First-principles data

r2SCAN+rVV10 shifted to the HSE06 gap predicts that ZnSn₂F₆ in C2/m has a n_∞ of 1.82, an optical dielectric constant of 3.31, a refractive index at 589 nm of 1.86, a Δn(λ → ∞) of 0.122, a birefringence at a wavelength of 589 nm of 0.139 and an Abbe number of 26.
r2SCAN+rVV10 shifted to the HSE06 gap predicts that C₃₁H₃₂BrN₃O₃ in P1 has a n_∞ of 1.77, an optical dielectric constant of 3.12, a refractive index at 589 nm of 1.82, a Δn(λ → ∞) of 0.275, a birefringence at a wavelength of 589 nm of 0.324 and an Abbe number of 20.
r2SCAN shifted to the HSE06 gap + spin-orbit coupling predicts that CsBiS₂ in R3̄m has a n_∞ of 2.83, an optical dielectric constant of 8.01, a refractive index at 589 nm of 3.51, a Δn(λ → ∞) of 0.252, a birefringence at a wavelength of 589 nm of 0.596 and a direct absorption onset at α = 1 μm⁻¹ of 1.94 eV.
r2SCAN+rVV10 shifted to the HSE06 gap gives C₈H₁₂Br₂Se in C2/c a n_∞ of 1.86, an optical dielectric constant of 3.45, a refractive index at 589 nm of 1.90, a Δn(λ → ∞) of 0.240, a birefringence at a wavelength of 589 nm of 0.279 and an Abbe number of 23.
r2SCAN shifted to the HSE06 gap predicts that Ca2TaN3 in Cmc21 has a n_∞ of 2.23, an optical dielectric constant of 4.99, a refractive index at 589 nm of 2.32, a Δn(λ → ∞) of 0.055, a birefringence at a wavelength of 589 nm of 0.058 and an Abbe number of 20.
r2SCAN+U shifted to the HSE06 gap gives Sr3Mn2VO9 in P2/c a n_∞ of 2.76, an optical dielectric constant of 7.63, a refractive index at 589 nm of 3.22, a Δn(λ → ∞) of 0.170, a birefringence at a wavelength of 589 nm of 0.502 and a direct absorption onset at α = 1 μm⁻¹ of 1.33 eV.
r2SCAN+rVV10 shifted to the HSE06 gap gives OsCl₂F₂ in Cmmm a n_∞ of 2.09, an optical dielectric constant of 4.36, a refractive index at 589 nm of 2.19, a Δn(λ → ∞) of 0.391, a birefringence at a wavelength of 589 nm of 0.473 and an Abbe number of 10.
r2SCAN shifted to the HSE06 gap predicts that CsK2CuO2 in Pnnm has a n_∞ of 1.79, an optical dielectric constant of 3.19, a refractive index at 589 nm of 1.84, a Δn(λ → ∞) of 0.025, a birefringence at a wavelength of 589 nm of 0.029 and an Abbe number of 17.
r2SCAN shifted to the HSE06 gap gives La₄NS₃Cl₃ in P6₃mc a n_∞ of 2.26, an optical dielectric constant of 5.10, a refractive index at 589 nm of 2.35, a Δn(λ → ∞) of 0.031, a birefringence at a wavelength of 589 nm of 0.040 and an Abbe number of 18.
r2SCAN shifted to the HSE06 gap predicts that BaCuCrSe₃ in P2₁/m has a n_∞ of 2.89, an optical dielectric constant of 8.37, a refractive index at 589 nm of 3.37, a Δn(λ → ∞) of 0.254, a birefringence at a wavelength of 589 nm of 0.426 and a direct absorption onset at α = 1 μm⁻¹ of 1.19 eV.
r2SCAN+rVV10 shifted to the HSE06 gap gives CsLiPuSe₃ in Cmcm a n_∞ of 2.56, an optical dielectric constant of 6.53, a refractive index at 589 nm of 2.41, a Δn(λ → ∞) of 0.505, a birefringence at a wavelength of 589 nm of 0.311 and a direct absorption onset at α = 1 μm⁻¹ of 1.63 eV.
r2SCAN shifted to the HSE06 gap predicts that AgZnPO₄ in P2₁ has a n_∞ of 1.71, an optical dielectric constant of 2.93, a refractive index at 589 nm of 1.73, a Δn(λ → ∞) of 0.017, a birefringence at a wavelength of 589 nm of 0.017 and an Abbe number of 52.
r2SCAN shifted to the HSE06 gap predicts that YAgOS in R3̄m has a n_∞ of 2.38, an optical dielectric constant of 5.65, a refractive index at 589 nm of 2.52, a Δn(λ → ∞) of 0.163, a birefringence at a wavelength of 589 nm of 0.237 and a direct absorption onset at α = 1 μm⁻¹ of 2.35 eV.
r2SCAN+rVV10 shifted to the HSE06 gap gives Cs₂KAg₃As₂ in R3̄m a n_∞ of 2.65, an optical dielectric constant of 7.04, a refractive index at 589 nm of 3.25, a Δn(λ → ∞) of 0.031, a birefringence at a wavelength of 589 nm of 0.222 and a direct absorption onset at α = 1 μm⁻¹ of 2.22 eV.
r2SCAN+rVV10 shifted to the HSE06 gap predicts that Tl₂CdSiTe₄ in I4̄2m has a n_∞ of 3.27, an optical dielectric constant of 10.7, a refractive index at 589 nm of 3.93, a Δn(λ → ∞) of 0.073, a birefringence at a wavelength of 589 nm of 0.304 and a direct absorption onset at α = 1 μm⁻¹ of 1.61 eV.
r2SCAN+rVV10 shifted to the HSE06 gap predicts that Sn(CH₃)₂(SCN)₂ in Pmmn has a n_∞ of 1.85, an optical dielectric constant of 3.43, a refractive index at 589 nm of 1.90, a Δn(λ → ∞) of 0.381, a birefringence at a wavelength of 589 nm of 0.428 and an Abbe number of 25.
r2SCAN+rVV10 shifted to the HSE06 gap gives C₁₂H₁₃BrO₃ in P2₁ a n_∞ of 1.73, an optical dielectric constant of 3.01, a refractive index at 589 nm of 1.77, a Δn(λ → ∞) of 0.065, a birefringence at a wavelength of 589 nm of 0.073 and an Abbe number of 32.
r2SCAN shifted to the HSE06 gap predicts that Li₆CaAmO₆ in P3̄1c has a n_∞ of 1.82, an optical dielectric constant of 3.30, a refractive index at 589 nm of 1.87, a Δn(λ → ∞) of 0.052, a birefringence at a wavelength of 589 nm of 0.073 and a direct absorption onset at α = 1 μm⁻¹ of 2.59 eV.
r2SCAN shifted to the HSE06 gap gives Rb2YF5 in Pnma a n_∞ of 1.47, an optical dielectric constant of 2.15, a refractive index at 589 nm of 1.47, a Δn(λ → ∞) of 0.003, a birefringence at a wavelength of 589 nm of 0.003 and an Abbe number of 100.
r2SCAN shifted to the HSE06 gap predicts that defect chalcopyrite HgAl2Se4 in I-4 has a n_∞ of 2.50, an optical dielectric constant of 6.26, a refractive index at 589 nm of 2.73, a Δn(λ → ∞) of 0.059, a birefringence at a wavelength of 589 nm of 0.088 and a direct absorption onset at α = 1 μm⁻¹ of 2.45 eV.
r2SCAN+U shifted to the HSE06 gap predicts that BaLaMnNbO6 in P1 has a n_∞ of 2.15, an optical dielectric constant of 4.64, a refractive index at 589 nm of 2.22, a Δn(λ → ∞) of 0.020, a birefringence at a wavelength of 589 nm of 0.018 and an Abbe number of 23.
r2SCAN+U+rVV10 shifted to the HSE06 gap predicts that Na2SrMnCl6 in R3 has a n_∞ of 1.67, an optical dielectric constant of 2.78, a refractive index at 589 nm of 1.69, a Δn(λ → ∞) of 0.005, a birefringence at a wavelength of 589 nm of 0.005 and an Abbe number of 44.
r2SCAN shifted to the HSE06 gap gives Mg₃Sn₂O₇ in Cmc2₁ a n_∞ of 1.84, an optical dielectric constant of 3.40, a refractive index at 589 nm of 1.88, a Δn(λ → ∞) of 0.004, a birefringence at a wavelength of 589 nm of 0.005 and an Abbe number of 38.
r2SCAN shifted to the HSE06 gap gives AlTa₂O₆ in P4₂/mnm a n_∞ of 2.41, an optical dielectric constant of 5.83, a refractive index at 589 nm of 1.90, a Δn(λ → ∞) of 0.611, a birefringence at a wavelength of 589 nm of 0.131 and a direct absorption onset at α = 1 μm⁻¹ of 1.54 eV.
r2SCAN+rVV10 shifted to the HSE06 gap gives K₂PtS₁₅ in Cc a n_∞ of 2.41, an optical dielectric constant of 5.80, a refractive index at 589 nm of 2.66, a Δn(λ → ∞) of 0.078, a birefringence at a wavelength of 589 nm of 0.131 and a direct absorption onset at α = 1 μm⁻¹ of 2.72 eV.
r2SCAN+rVV10 shifted to the HSE06 gap predicts that K₂HoScTe₄ in P2/m has a n_∞ of 2.58, an optical dielectric constant of 6.63, a refractive index at 589 nm of 3.00, a Δn(λ → ∞) of 0.220, a birefringence at a wavelength of 589 nm of 0.494 and a direct absorption onset at α = 1 μm⁻¹ of 2.32 eV.
r2SCAN shifted to the HSE06 gap predicts that Cs₃ErF₆ in C2/m has a n_∞ of 1.48, an optical dielectric constant of 2.18, a refractive index at 589 nm of 1.48, a Δn(λ → ∞) of 0.001, a birefringence at a wavelength of 589 nm of 0.001 and an Abbe number of 85.
r2SCAN+rVV10 shifted to the HSE06 gap gives Rb2K2ZnBi2 in R-3m a n_∞ of 2.50, an optical dielectric constant of 6.25, a refractive index at 589 nm of 3.28, a Δn(λ → ∞) of 0.628, a birefringence at a wavelength of 589 nm of 1.651 and a direct absorption onset at α = 1 μm⁻¹ of 1.59 eV.
r2SCAN shifted to the HSE06 gap predicts that K₂MoH₇ in C2/c has a n_∞ of 1.99, an optical dielectric constant of 3.98, a refractive index at 589 nm of 2.07, a Δn(λ → ∞) of 0.229, a birefringence at a wavelength of 589 nm of 0.316 and a direct absorption onset at α = 1 μm⁻¹ of 3.51 eV.
r2SCAN shifted to the HSE06 gap predicts that LaYO₂(O₂) in Cm has a n_∞ of 1.95, an optical dielectric constant of 3.79, a refractive index at 589 nm of 1.98, a Δn(λ → ∞) of 0.120, a birefringence at a wavelength of 589 nm of 0.129 and an Abbe number of 43.
r2SCAN shifted to the HSE06 gap predicts that Ba₃Ac₂PuN₆ in C2/m has a n_∞ of 2.92, an optical dielectric constant of 8.54, a refractive index at 589 nm of 3.09, a Δn(λ → ∞) of 0.145, a birefringence at a wavelength of 589 nm of 0.550 and a direct absorption onset at α = 1 μm⁻¹ of 1.01 eV.
r2SCAN+rVV10 shifted to the HSE06 gap predicts that SiTeI in C2/m has a n_∞ of 2.57, an optical dielectric constant of 6.60, a refractive index at 589 nm of 2.87, a Δn(λ → ∞) of 0.354, a birefringence at a wavelength of 589 nm of 0.480 and a direct absorption onset at α = 1 μm⁻¹ of 1.96 eV.